DFT results

Q: What does DFT (r2SCAN) give for diffusion of Mo along the Σ11 (113)[1-10] symmetric tilt GB in fcc Ir (remark: this method missed its lab check)?
A: The energy of the substitutional Mo above the most stable state of Mo there is 0.00 eV and the energy of the pair of substitutional Mo and a vacancy on Ir sites above the most stable state of Mo there is 1.45 eV.